Computed values

We ran DFT-PBEsol on FeSi-type PdAl (-1% (001) biaxial strain) and found that its density of states within about 0.2 eV of the Fermi energy is 0.261 states/eV per atom, its strain energy E$_{s}$ is 2.532 meV atom⁻¹ and its mean in-plane stress (negative in compression) is -2.969 GPa.
When CdSnSe$_{2}$ [No. 123] is calculated with MGGAC, the density of states within about 0.2 eV of the Fermi energy is 0.140 states/eV per atom.
When Ti2CoAl3 [R-3m] (at 2 GPa) is calculated with MS-PBEl, the density of states within about 0.2 eV of the Fermi energy is 0.863 states/eV per atom.
We ran MS0 on AuPbBi [F-43m] (on the lattice of AuSnBi) and found that its density of states within about 0.2 eV of the Fermi energy is 0.352 states/eV per atom and its mean carrier speed at the Fermi energy is 8.603 10⁵ m/s.
We ran DFT (LDA) on TiB$_{3}$N$_{4}$ [No. 6] and found that its density of states within about 0.2 eV of the Fermi energy is 0.202 states/eV per atom.
When Ga4N2PAs [R3m] is calculated with DFT (LDA), the density of states within about 0.2 eV of the Fermi energy is 0.088 states/eV per atom.
We ran optB88-vdW on ordered InSbS$_{1.5}$Te$_{1.5}$ [No. 166] (in the unit cell of Bi$_{2}$Sb$_{2}$S$_{3}$Te$_{3}$) (remark: doubtful) and found that its density of states within about 0.2 eV of the Fermi energy is 0.259 states/eV per atom.
When MoSbBi [No. 139] is calculated with rVV10, the density of states within about 0.2 eV of the Fermi energy is 0.571 states/eV per atom.
When Mo2GaC [P63/mmc] (on the lattice of Hf2GaC) is calculated with rev-vdW-DF2, the density of states within about 0.2 eV of the Fermi energy is 0.824 states/eV per atom.
We ran AM05 on La$_{2}$GaGe [No. 225] and found that its density of states within about 0.2 eV of the Fermi energy is 0.745 states/eV per atom and its mean carrier speed at the Fermi energy is 4.296 10⁵ m/s.
When LaHfPd$_{2}$Ga$_{2}$ [No. 164] is calculated with vdW-DF2, the density of states within about 0.2 eV of the Fermi energy is 0.936 states/eV per atom.
We ran BEEF-vdW on HfZrCu [No. 123] (remark: doubtful: the average over energy may be far from the value at the Fermi level itself, and can even change the other way) and found that its density of states within about 0.2 eV of the Fermi energy is 0.594 states/eV per atom.
We ran DFT-HSE06 on NbIr [No. 11] and found that its density of states within about 0.2 eV of the Fermi energy is 0.514 states/eV per atom and its mean carrier speed at the Fermi energy is 6.069 10⁵ m/s.
When Zr3TaCN3 [Amm2] is calculated with DFT-r2SCAN, the density of states within about 0.2 eV of the Fermi energy is 0.305 states/eV per atom.
We ran DFT-PBEsol on LaAg$_{2}$Ga$_{2}$ [No. 139] and found that its density of states within about 0.2 eV of the Fermi energy is 0.563 states/eV per atom, its shear modulus (VRH average) is 33.44 GPa, its E$_{Hill}$ is 89.02 GPa, its elastic stiffness coefficient c$_{11}$ is 137.9 GPa, its elastic stiffness coefficient c$_{12}$ is 44.70 GPa and its elastic stiffness coefficient c$_{13}$ is 77.10 GPa.
We ran rSCAN on V6NbMo [Amm2] and found that its density of states within about 0.2 eV of the Fermi energy is 1.497 states/eV per atom.